First-principles data

Formula; Space group; System; Theory; Remark; Result
Zr2AgAl; P4/mmm, no. 123; -; HSE06; -; DOS within ~0.4 eV of EF 0.647 states/eV per atom
Sc2In2S; R-3m; neutral In-on-Sc antisite, 35-atom cell, from the pure elements; HSE06; doubtful: it includes the strain energy of another functional's geometry; formation energy 1.59 eV
LiRaAgAs2; I-4m2, no. 119; Sb incorporated on the As sublattice, on 1 of 10 sublattice sites; r2SCAN; -; "unit cell dimension a 4.709 Å; lattice constant c 10.91 Å; average bond length at the dopant site (5 nearest neighbors) 2.824 Å; volumetric strain based on volume per atom 1.946 %"
Rh3BSn; I4/mcm, no. 140; Sb incorporated on the Sn sublattice, on 1 of 6 sublattice sites; HSE12s; -; DOS within ~0.4 eV of EF 0.300 states/eV per atom
LiCoPO4; C2/c, no. 15; neutral Co-on-Li antisite defect, supercell size: 42 atoms, reference: pure elements; HSE06; doubtful: it includes the strain energy of another functional's geometry; formation energy 3.47 eV
LiCaAs; -; thin (001)-oriented layer, thickness of about 8 Å, with substitution of the outermost Ca by Cd; PBEsol+D3; -; calculated direct gap Eg,dir 0.841 eV
Zn3Al3As2PS3; Cm, no. 8; -; r2SCAN; -; θD from the mean sound velocity 405.4 K
LaC8; P6/mmm, no. 191; -; PET-OMAD-S (machine-learned potential); -; formation energy from the elements -0.03 eV per atom